Ga$_{3}$PAsSb (Imm2) by LDA → energy of formation -0.23 eV/atom
HfZrNbN$_{3}$ (P3m1) by LAK (remark: doubtful: it includes the strain energy of another functional's geometry) → energy of formation -1.52 eV/atom
In2GaP2As (Imm2) by GGA-PBEsol → energy of formation -0.25 eV/atom
CsGaBrF$_{2}$ (Imm2) by PET-MAD-S 1.6 (machine-learned potential) → energy of formation -2.28 eV/atom
La$_{2}$MnTiO$_{6}$ (Fm$\bar{3}$m) by LDA → energy of formation -3.34 eV/atom
MoPtS$_{4}$ (P2/m) by PBE+D3(BJ) → energy of formation -0.44 eV/atom
HfSnS$_{4}$ (P$\bar{4}$m2) by LDA → energy of formation -1.00 eV/atom
monoclinic Sr2HfRuO6 (C2/m) by GGA-PBE → energy of formation -2.55 eV/atom